* Co at the Σ5 (001) twist GB in fcc Rh, site of lowest segregation energy, one solute atom per 0.72 nm²: r2SCAN d_min(Co-Rh) at the Co solute 2.62 Å, QTAIM charge of the Co solute 0.48 e, on-site moment of the Co solute by Hirshfeld population analysis 2.14 Bohr magnetons, cobalt solute atomic volume from Voronoi analysis 13.1 Å^3
* cobalt at the coincidence-lattice interface of rhodium (111) with the tantalum-terminated (0001) face of WC-type TaN, most stable solute position, Γ = 1/1.00 atoms/nm², 16:13 interface supercell, twisted by 13.9°, TaN lattice strained 1.5% and 1.5%: r2SCAN (remark: an idealized interface, with no sites tried inside the TaN) d_min(Co-Rh) at the Co solute 2.58 Å, QTAIM charge of the Co solute 0.46 e, on-site moment of the Co solute by Hirshfeld population analysis 2.12 Bohr magnetons, cobalt solute atomic volume from Voronoi analysis 13.4 Å^3